Calculated properties

WReS4, sheet by r²SCAN -> electron work function 5.45 eV
beta-SbO2 (C2/c) by HSE -> computed E_gap 3.46 eV [experiment: SbO2 (phase not stated): optical gap = 2.95 eV (UV spectroscopy)]
B6InN7 (#42) by r2SCAN+rVV10 -> CBM effective mass 0.50 mₑ
CoNiB (Ima2) by PET-OMat-S (machine-learned potential) -> Voigt–Reuss–Hill shear modulus 104.7 GPa, Young's modulus (Voigt–Reuss–Hill average) 276.5 GPa
211 MAX phase AlCZr2 by r²SCAN -> theoretical density 5.285 g cm⁻³, avg. NN distance r_NN 2.486 Å, lattice parameter a 3.319 Å, unit-cell edge length c 14.59 Å, ⟨d⟩ from the Al site to its 12 NNs 3.188 Å [experiment: density = 5.3 g/cm³ (theoretical density from lattice parameters), a = 3.32, c = 14.56 Å]
CuIr2 (#140), in the Co2Cu lattice by GGA-PBEsol -> average DOS within approximately ±0.2 eV of the Fermi level 1.239 states/eV per atom
Co3PtSi4 (#146), +1% [0001] uniaxial strain by GGA-PBEsol -> average DOS within approximately ±0.2 eV of the Fermi level 0.442 states/eV per atom
La4O4SSe (#10) by GGA-PBE (remark: without LO-TO splitting) -> ω_max(Γ) 459 cm⁻¹